First-principles data

| crystal | symmetry | functional | result |
|---|---|---|---|
| Au2SbP2 | C2/m | r2SCAN | states at Fermi level with spin-orbit coupling 0.02 per eV per atom |
| InZn$_3$Pt$_4$La$_2$ | P$\bar{4}$m2, tetragonal | r2SCAN | width of hyperbolic range 0.00 eV; mean interband ε2 from 800 to 2500 nm 47 |
| NiIBr | P6$_3$mc, hexagonal | r²SCAN+U+rVV10 | sizes of spin moments (with spin-orbit coupling, Ni) 1.56 μB; sizes of spin moments (with spin-orbit coupling, I) 0.17 μB |
| Ni5Pd4 | I4/mmm | r2SCAN | reflectance (450 nm) 61 %; reflectance (550 nm) 71 %; reflectance (633 nm) 73 %; reflectance (650 nm) 74 % |
| Ga$_2$Co$_{15}$Sm$_2$ | R$\bar{3}$m, rhombohedral | r2SCAN | mean Bader basin volume (Sm) 16.6 Å³; mean Bader basin volume (Co) 12.6 Å³; mean Bader basin volume (Ga) 12.8 Å³ |
| A15 Nb3Os | Pm-3n | r2SCAN | mean Bader charge (Nb) 0.73 e; mean Bader charge (Os) -2.18 e |
| Co$_{12}$Y | I4/mmm, tetragonal | r2SCAN | formation energy -0.04 eV/atom |
| Bi$_3$Zr$_5$P | P6$_3$/mcm, hexagonal | r2SCAN | resistivity times mean free path along worst axis 30.9 ×10⁻¹⁶ Ω m² |